First-principles data

zinc-blende SiC, Co interstitial, charge -1, no free-carrier scattering, 1e20 defects/cm³, 300 K, relaxation-time approximation
functional: HSE06 (partly with r2SCAN force constants) + T-matrix and Boltzmann transport
remark: the same calculation in r2SCAN missed its lab check on dopants that give free carriers; the defect's scattering is probably a little low; may not be converged in the phonon mesh
phonon frequency at 50% cumulative lattice thermal conductivity: 2.7 THz
mean free path below which phonons carry 50% of the heat: 1100 nm

zinc-blende InP (F-43m), B on P's site, neutral, 2 unpaired electrons, 1e20 defects/cm³, 300 K, relaxation-time approximation
functional: r2SCAN + T-matrix and Boltzmann transport
remark: this method missed its lab check; leaves out scattering by the defect's spin or reorientation; rough, as its electronic state depends on the k-points; sensitive to a small gap between the defect's levels
phonon frequency at 50% cumulative lattice thermal conductivity: 1.3 THz
mean free path below which phonons carry 50% of the heat: 280 nm

2H-AlN, Ru atom occupying an Al lattice site, charge -2, 3 unpaired electrons, no free-carrier scattering, 1e20 defects/cm³, 300 K, relaxation-time approximation
functional: r2SCAN + T-matrix and Boltzmann transport
remark: this method missed its lab check on dopants that give free carriers; the defect's scattering is probably a little low; leaves out scattering by the defect's spin or reorientation
phonon frequency at 50% cumulative lattice thermal conductivity: 4.8 THz
mean free path below which phonons carry 50% of the heat: 82 nm

wurtzite ZnO, Co atom occupying a Zn lattice site, charge +1, 4 unpaired electrons, no free-carrier scattering, 1e20 defects/cm³, 300 K, relaxation-time approximation
functional: r2SCAN + T-matrix and Boltzmann transport
remark: this method missed its lab check on dopants that give free carriers; the defect's scattering is probably a little low; leaves out scattering by the defect's spin or reorientation; the change in the bonds probably reaches beyond the atoms calculated
phonon frequency at 50% cumulative lattice thermal conductivity: 2.2 THz
mean free path below which phonons carry 50% of the heat: 120 nm

zinc-blende GaAs (F-43m), Au on Ga's site, neutral, 2 unpaired electrons, 1e20 defects/cm³, 300 K, relaxation-time approximation
functional: HSE06 (partly with r2SCAN force constants) + T-matrix and Boltzmann transport
remark: the same calculation in r2SCAN missed its lab check; leaves out scattering by the defect's spin or reorientation; rough, as its electronic state depends on the k-points
phonon frequency at 50% cumulative lattice thermal conductivity: 2.5 THz
mean free path below which phonons carry 50% of the heat: 73 nm